crystal	space group	case	theory	remark	result
missing silicon atom with 4 added H near the interface of amorphous SiO2 on amorphous InGaZnO4	-	depth in a-SiO2 = 1.8 Å, relative to interface 1	DFT (r2SCAN)	one site in one model; includes a wider rearrangement of the stack; not checked against measurements	passivation reaction energy at the midgap Fermi level of amorphous InGaZnO4, chemical potential set by H2 molecules (negative if exothermic) -8.44 eV
m-hafnia	-	Os replacing Hf, charge +3, spin 1/2, about C1 symmetry, nucleus: Hf with 7 O at 2.03 to 2.27 Å, 3.46 Å from the atom with the most spin	r²SCAN on HSE06 geometries	hardly checked against measurements for such a metal; the isotropic part lacks core polarization	Hf-177 isotropic HFCC 16.8 MHz; ¹⁷⁷Hf anisotropic hyperfine parameter b (A∥ = a + 2b) 1.96 MHz
the reaction W(CH3)* → W* + CH3* on Si-terminated tetragonal WSi2(112) precovered with 14.5 Si per nm²	-	1.24 nm² cell	harmonic transition-state theory on r²SCAN+rVV10//rev-vdW-DF2	the same calculation in rev-vdW-DF2 missed its lab check on clean surfaces' barriers; an adsorbed state may be short-lived; the surface itself rearranges; the search may have missed a lower arrangement of the layer	log10 of the reverse rate constant in s⁻¹ at 300 °C, per site at unit coverages -3.8
unmodified iridium (111)	-	ordered monolayer of the phosphonic acid C11H23O3P (R-PO(OH)2 → RPO3H* + ½ H2, R = undec-10-enyl), surface density 5.24 molecules per nm², 1 in each cell	rev-vdW-DF2	this kind of calculation missed its lab check; such changes were mostly too negative	Φ_coated − Φ_uncoated -2.35 eV
HfO2/SiO2/Si(110)	-	O atom (bonded to 4 Hf at 2.10 to 2.38 Å; 2.7 Å from the defect's centre; 4.2 Å into the amorphous HfO2 from the SiO2/HfO2 interface nearest the channel's lower face) at an O vacancy (charge 0; 4.8 Å into the amorphous HfO2 from the SiO2/HfO2 interface nearest the channel's upper face) in a stack	r²SCAN ΔSCF on HSE06 geometries	atoms' shifts narrowly missed their lab check; one small model of the interface; not converged with the cell's size	O 1s core-level shift relative to the same atom in the defect-free structure 0.22 eV
the reaction CuCl* → Cu* + Cl* on Al/Cu-terminated θ-CuAl2(101)	-	-	optB88-vdW//rev-vdW-DF2	this method puts whole depositions too far uphill	reaction energy with each species adsorbed separately -0.17 eV
indium(III) phosphide	F-43m	ordered alloy with Bi substituting for 1 of 8 P atoms, electrically neutral F-43m cell of In8P7Bi, shear loading along [11-2] on (111), fully relaxed apart from the imposed shear	DFT (r2SCAN)	-	Cauchy shear stress at 35% shear strain 3.34 GPa; Cauchy shear stress at 38.5% shear strain 3.39 GPa; Cauchy shear stress at 42% shear strain 3.50 GPa
an interstitial O2 molecule in amorphous In-Ga oxide (In:Ga = 1:5)	-	at a site beside a void where it rests at charge 0 as a triplet O2 molecule, with O bonded to no metal, and O bonded to no metal	hybrid DFT (HSE06)	a learned potential made the glass; not checked against measurements, and a related check on crystals missed; one site in one model	transition level (0/2-) below Ec 0.71 eV; acceptor level (0/1-) below Ec 0.49 eV; double acceptor level (1-/2-) below Ec 0.94 eV
tantalum mononitride	P-6m2	freestanding 0.72-nm-thick (0001)-oriented thin film, 5 atomic layers thick, Ta-terminated top and bottom, top side covered with 6.7 ordered H adatoms per nm², current in the [11-20] direction at 300 K, site-projected within atomic spheres	DFT (r2SCAN)	magnetic here, unlike the bulk, perhaps spuriously; functionals differ widely on its moments; not relaxed again in its lowest spin state; another spin state competes	relative contribution of adsorbed hydrogen to the ballistic conductance 0.0 %; relative contribution of atomic layer 1 from the top (tantalum) to the ballistic conductance 13.6 %; relative contribution of atomic layer 2 from the top (nitrogen) to the ballistic conductance 1.2 %; relative contribution of atomic layer 3 from the top (tantalum) to the ballistic conductance 7.3 %; relative contribution of atomic layer 4 from the top (nitrogen) to the ballistic conductance 3.0 %; relative contribution of atomic layer 5 from the top (tantalum) to the ballistic conductance 74.9 %
gas-phase dissociation MoCl5(py)⁺ → MoCl4(py) + Cl⁺	-	py: pyridine	ωB97M-V//ωB97X-D3(BJ)	not checked against measurements; far from the other functionals	0 K dissociation energy 5.91 eV
selenium-doped BP (F-43m) with a dopant concentration of 6.7×10²⁰ atoms/cm³ (1.56% of the phosphorus replaced)	-	periodic neutral impurities, r2SCAN lattice of the undoped host, spin-orbit coupling neglected	DFT (r2SCAN)	not checked against measurements	doped-to-undoped band velocity ratio at the Fermi surface, corrected for supercell band folding 0.98; Fermi-surface spectral weight of the unfolded band 93 %; selenium admixture in the band at the Fermi energy 2.9 %; projection of the pristine host band onto the atom the dopant replaces, at the Fermi surface 1.0 %
silicon-doped GaAlAs2 (P-4m2) with [Si_As] = 1.4×10²¹ cm⁻³ (6.25% of that sublattice)	-	ordered alloy supercell, periodic charge-neutral doping, pristine r2SCAN lattice constants, SOC not included	HSE06 on r²SCAN geometries	not checked against measurements	dopant-induced energy shift of the lowest-lying state split from the valence-band edge 0.183 eV; spectral weight of the lowest sublevel of the split valence band edge 47 %; energy of the second-lowest VBM-derived level in the doped crystal relative to the undoped VBM 0.243 eV; spectral weight of the second-lowest VBM-derived level 46 %
atomic H adsorbed on Al-terminated RuAl(100) precovered with 1.9 chd per nm²	-	1.61 nm² cell, chd: 1,3-cyclohexadiene	RPBE//rev-vdW-DF2	the same calculation in rev-vdW-DF2 missed its lab check on clean surfaces; the program warned about an electronic state	formation energy w.r.t. H2 gas -0.05 eV
α-Al2O3(0001) slab with a fluorinated surface holding 10.2 F per nm²	-	ligand transfer F* + AlCl(CH3)2 → CH3* + AlFCl(CH3), which hands CH3 to a top Al atom (originally bonded to 2 O and 2 F; already with 1 CH3 in place of as many F), 1.37 nm² surface cell	r²SCAN+rVV10	not checked against measurements; the starting surface has a lower form	adsorption energy of the reactant in the initial state, negative when bound -1.69 eV; reaction energy with products still adsorbed, relative to the separated reactants -0.45 eV
otherwise clean InAs(001)-β2(2×4)	-	reaction AsH2C(CH3)3(g) + CH3* → AsHC(CH3)3* + CH4(g) (exchange with a surface group; the molecule's H atom bonds to the surface group's C atom, and the rest of the molecule stays on the surface) at a surface In atom at the trench's edge, a neighbouring As bears H, 2.96 nm² cell	r²SCAN+rVV10	not checked against measurements	ΔE_ads before reaction (negative if bound) -0.97 eV; reaction energy after desorption of the gaseous product, relative to the separated reactants -0.76 eV; energy change from separated reactants to products still adsorbed on the surface -1.02 eV; desorption energy of the gaseous product 0.26 eV
MgO	Fm-3m	Re on Mg's site, charge +2, 3 unpaired electrons, no free-carrier scattering	PBEsol (partly with r²SCAN force constants) + T-matrix and Boltzmann transport	the same calculation in r2SCAN missed its lab check on dopants that give free carriers; the defect's scattering is probably a little low; leaves out scattering by the defect's spin or reorientation	κL at 300 K with 1 × 10¹⁷ defects/cm³ 54.2 W/m-K; phononic thermal conductivity at 300 K with 1 × 10¹⁸ defects per cubic centimeter 53.8 W/m-K; lattice thermal conductivity (LTC) with 1 × 10^19 defects/cm^3 at T = 300 K 50.6 W/m-K; lattice thermal conductivity at 300 K for a defect concentration of 1 × 10²⁰ cm⁻³ 35.7 W/m-K; κph (T = 300 K, n_def = 1 × 10²¹ cm⁻³) 13.1 W/m-K
Mo(NH3)(PF3)4 adsorbed on Mo/N-terminated β-Mo2N(001)	-	-	rev-vdW-DF2	some starts fell apart, so it may be short-lived	shortest bond between an Mo atom of the adsorbate and an Mo atom of the surface 3.23 Å; shortest interfacial F–Mo bond, adsorbate F to surface Mo 2.25 Å; d_max(Mo-P) within the adsorbate 2.32 Å; d_max(F-P) within the adsorbate 1.72 Å; internal Mo-N bond length of the adsorbate 2.34 Å
tetragonal P42/nmc Hf0.5Zr0.5O2 with Zn and W substituting 6.25% and 6.25% of the cations, respectively	-	fully relaxed, single Hf14Zr14Zn2W2O64 SQS	r²SCAN+rVV10	not checked against measurements	shortest pseudocubic lattice parameter 5.057 Å; length of the middle pseudocubic axis 5.058 Å; long-axis lattice parameter of the pseudocubic cell 5.231 Å
amorphous Ga-Zn-O with Ga:Zn = 1:5	-	Zn atom (bonded to 4 O; 3.36 Å from the defect) at an O vacancy holding one H (charge -1; as H on metal; the missing O was bonded to 4 Zn; nearest metals Zn at 1.6 Å, Zn at 1.7 Å, Zn at 1.7 Å, Zn at 2.2 Å and Zn at 3.5 Å)	DFT (r2SCAN)	such values missed their lab check; a learned potential made the glass; metals trap two of the electrons, and in HSE06 such forms are almost never as stable as charge +1	⁶⁷Zn NQCC (C_Q) -14.3 MHz; EFG asymmetry parameter η 0.53
In-Ga-Zn oxide (amorphous, 2:3:1 metal atomic ratio)	-	O atom (bonded to 3 Ga; 2.95 Å from the defect) at an O vacancy holding one H (charge +1; as H on metal; the missing O was bonded to 1 In and 2 Ga; nearest metals Ga at 1.8 Å, In at 2.2 Å, Ga at 2.5 Å, Ga at 3.4 Å and Ga at 3.8 Å)	DFT (r2SCAN)	not checked against measurements; a learned potential made the glass; without the cell's charged background, about 0.2 eV higher per unit of positive charge; with the core hole its sign may differ	initial-state O 1s core-level shift (CLS) from the mean O binding energy in the defect-free film -0.10 eV; initial-state O 1s core-level binding energy shift relative to the same atom in the defect-free structure -0.09 eV
In-Ga-Zn oxide (amorphous, 1:3:6 metal atomic ratio)	-	Ga atom (bonded to 4 O; 3.08 Å from the defect) at an O vacancy with one H 2.3 Å away (charge -1; as H on metal; the missing O was bonded to 1 Ga and 3 Zn; the metals nearest to the vacant site are Ga at 1.5 Å, Zn at 1.7 Å, Zn at 1.7 Å, Zn at 2.6 Å and In at 3.4 Å)	DFT (r2SCAN)	not checked against measurements; a learned potential made the glass; metals trap two of the electrons, and in HSE06 such forms are almost never as stable as charge +1; without the cell's charged background, about 0.2 eV higher per unit of positive charge; with the core hole its sign may differ	initial-state Ga 1s core-level shift (CLS) from the mean Ga binding energy in the defect-free film -0.18 eV; initial-state Ga 1s core-level binding energy shift relative to the same atom in the defect-free structure -0.10 eV
bare GaN(10-10)	-	O atom (bonded to 3 Ga of the surface) of reacted W(CO)6 (split into C6O5W (on Ga and N) and O (on Ga)), coverage 1.01 per nm²	r²SCAN+rVV10	other products may be lower	closest O–Ga contact distance to the surface 1.88 Å; d_max(O–Ga) to the surface 1.91 Å; height z (z = 0 at the top heavy atom of the adsorbate-free surface) -0.2 Å
layered hexagonal phase of Zn0.67Mg0.33O with scandium on 4.17% of the cation sites and a compensating cation-vacancy concentration of 2.08% of those sites, constrained to stay flat	-	fully relaxed, single Zn29Mg16Sc2O48 SQS	DFT (PBEsol)	not checked against measurements	energy relative to the wurtzite phase 23.6 meV per formula unit
aqueous-phase hydrolysis of the In-P linkage by water in the In(OH)2(H2O)-PH2 cluster representing InP	-	without additional explicit water molecules, etchant 1 mol L⁻¹, hydrolysis route	DLPNO-CCSD(T)/CBS//B3LYP-D4 plus ωB97M-V/SMD solvation	this method missed its lab check; includes the metal's uptake of water; the metal may hold too few waters	relative Gibbs energy of transition state 1 with respect to the separated reactants, 2 H transfers, at 25 °C 113.5 kJ/mol; ΔG(separated reactants → intermediate) at 25 °C (bond intact, no new groups on the metal other than aqua ligands) 38.3 kJ/mol; Gibbs free energy change ΔG on going from the separated reactants to the second TS (In–P scission) at 25 °C 49.8 kJ/mol
α-cristobalite SiO2(101) slab with single (Q3) silanols at a coverage of 4.9 nm⁻²	-	surface O atom (bonded to H and Si, and to Hf of the adsorbate; level with the adsorbate-free surface's top heavy atom) beside the adsorbed product of the step O-Hf(NEtMe)3* + H2S → O-Hf(NEtMe)2(SH)* + HNEtMe (earlier: Hf(NEtMe)4 binds at O-H and loses NEtMe as HNEtMe), surface coverage 0.61 nm⁻²	r²SCAN on r²SCAN+rVV10 geometries	the product may have lower forms	ground-state partial charge on O from Bader analysis -1.48 e; Bader charge of O with the core hole (hole charge included) -0.92 e
SiO2/4H-SiC stack with (0001) and (000-1) interfaces (model 4)	-	C atom (bonded to 1 P at 1.80 Å and 3 Si at 1.90 to 1.94 Å; bonded to the added P; 1.3 Å into the 4H-SiC from the interface at the Si face (0001) of 4H-SiC) at a C dangling bond (backed by three C, a C on a Si site of the top layer) with P in place of the C (charge +1; spin moment 1 μB; 0.8 Å into the 4H-SiC from the interface at the Si face (0001) of 4H-SiC) in a stack	HSE06 ΔSCF	atoms' shifts narrowly missed their lab check; one small model of the interface; the mean of any spin-split line	C 1s core-level shift relative to the same atom in the defect-free structure 0.73 eV
second intermediate in the aqueous cleavage of the Si-O bond of Si(CH3)(OH)2-OSiH3 (a cluster model of a low-k organosilicate) by water	-	2 further explicit waters, in pure water, associative path; at this point: adduct	B3LYP-D4/C-PCM	-	Si–O distance to the leaving group 1.720 Å
short-circuited capacitor of tetragonal P4mm PbTiO3(001) with O-terminated IrO2(110) electrodes	-	11 cation planes thick, ending in PbO, rutile IrO2 strained to fit the film, single domain	PBEsol with a finer k-mesh on r²SCAN+rVV10 geometries	the same calculation in HSE06 missed its lab check; an electrode reconstructed; an interface reacted	EC − EF at the interface that the polarisation points away from 1.08 eV; electron barrier Φe at the interface with positive bound polarization charge 0.74 eV; EF − EV at the interface that the polarisation points away from 0.60 eV; Schottky barrier for holes ΦBp (P toward the contact) 0.94 eV
V_O–2H complex near the a-HfO2/monolayer MoS2 interface	-	depth in a-HfO2 = 1.1 Å, relative to interface 1	r²SCAN+rVV10	one site in one model; the passivant doesn't stay bonded at the defect; the defect moves or rebonds away from this site; the same calculation in HSE06 missed its lab check	energy separation from the monolayer MoS2 VBM up to the (+4/+2) transition level 1.72 eV
monoclinic HfO2(010) between TiN(001) electrodes with 7.5 more O per nm²	-	Hf atom (bonded to 7 O at 2.05 to 2.40 Å and 1 F at 2.69 Å; bonded to the added F; 3.2 Å into the monoclinic HfO2(010) from the electrode's outer plane) at interstitial F (0.6 Å outside the electrode's outer plane) in a stack	LAK ΔSCF on r²SCAN geometries	atoms' shifts narrowly missed their lab check; one small model of the interface; includes a wider rearrangement of the stack; atoms move off their sites; the shift's zero is unsure by a few tenths of an eV; the frozen core made Hf's shifts 21% too large in test molecules	Hf 4f core-level shift relative to the mean binding energy 3 to 5.5 Å from the metal in defect-free monoclinic HfO2(010) -0.11 eV
CH3CHCH2 adsorbate on the silicon-terminated (111) face of CoSi2 already covered by 16.1 additional silicon atoms per square nanometer	-	surface cell area 1.12 nm²	rev-vdW-DF2	-	Bader net charge Q_ads -1.08 e; Δφ on adsorption -0.59 eV; highest harmonic wavenumber of the adsorbate 2997 cm^-1
Al3Sc	Pm-3m	free-standing 1.3 nm thick (110) film, 9 atomic layers, both faces Al-terminated, with 4.2 Cl atoms/nm² adsorbed in an ordered layer on the top face, 300 K, current along [001], by projection on atomic spheres	DFT (r2SCAN)	-	relative contribution of atomic layer 6 from the top (aluminum and scandium) to the ballistic conductance 18.1 %; relative contribution of atomic layer 7 from the top (aluminum) to the ballistic conductance 4.6 %; relative contribution of atomic layer 8 from the top (aluminum and scandium) to the ballistic conductance 21.5 %; relative contribution of atomic layer 9 from the top (aluminum) to the ballistic conductance 7.4 %